DFT results

compound & space group & theory & result & lab value \\
\hline
K3FeAs2O6 & P-3m1 & r2SCAN+U & density 3.71 g/cm³; energy above competing phases 32 meV/atom & - \\
FeCu$_5$O$_8$ & F$\bar{4}$3m, cubic & r2SCAN+U+rVV10 & density 5.95 g/cm³; energy above competing phases 82 meV/atom & - \\
NbCoSr$_4$O$_8$ & Cmmm, orthorhombic & r²SCAN & density 5.58 g/cm³; energy above competing phases -28 meV/atom; cohesive energy 5.77 eV/atom & - \\
AlCdCuTe$_3$ & I$\bar{4}$2d, tetragonal & r²SCAN & density 5.44 g/cm³; energy above competing phases 14 meV/atom; cohesive energy 3.02 eV/atom & - \\
YFeO$_3$ (yttrium orthoferrite) & R$\bar{3}$c, rhombohedral & r²SCAN & density 5.69 g/cm³; energy above competing phases 74 meV/atom; cohesive energy 6.20 eV/atom & YFeO3 (perovskite, Pnma): density = 5.667 g/cm³ (from unit-cell volume) \\
Ba$_2$SrP$_2$O$_8$ & R$\bar{3}$m, rhombohedral & r²SCAN & density 4.97 g/cm³; energy above competing phases 9 meV/atom; cohesive energy 5.87 eV/atom & - \\
Na2MgH4 & I4/mmm & r2SCAN+rVV10 & density 1.46 g/cm³; energy above competing phases 18 meV/atom; cohesive energy 2.22 eV/atom & - \\
Ga2IrO6 & P42/mnm & r²SCAN & density 7.72 g/cm³; energy above competing phases 53 meV/atom; cohesive energy 4.75 eV/atom; states at Fermi level 0.10 per eV per atom & - \\
ZnCoF6 & R-3 & r2SCAN+U & density 4.40 g/cm³; energy above competing phases -30 meV/atom & - \\
MnNbP & Pnma, orthorhombic & r²SCAN & density 7.34 g/cm³; energy above competing phases -68 meV/atom; cohesive energy 5.21 eV/atom; states at Fermi level 0.51 per eV per atom & - \\
Sr$_3$P$_6$O$_6$N$_8$ & P$\bar{3}$, trigonal & r²SCAN & density 3.91 g/cm³; energy above competing phases -21 meV/atom; cohesive energy 5.31 eV/atom & - \\
GaNi$_4$Ce & Cmmm, orthorhombic & r²SCAN & density 8.81 g/cm³; energy above competing phases -21 meV/atom; cohesive energy 4.68 eV/atom; states at Fermi level 0.90 per eV per atom & - \\